* polar orthorhombic HfO2 [#29], O vacancy complexed with Ti substituting for Hf, charge -1, spin 1/2, on the O site with 4 Hf at a mean 2.18 Å, about C1 symmetry, nucleus: O with 1 Ti at 2.09 Å and 3 Hf at 2.15 to 2.27 Å, 2.09 Å from the atom with the most spin: PBEsol on HSE06 geometries (remark: the electron may be partly the host's own; the sign means little, as η is near 1) nuclear quadrupole coupling constant of ¹⁷O 0.99 MHz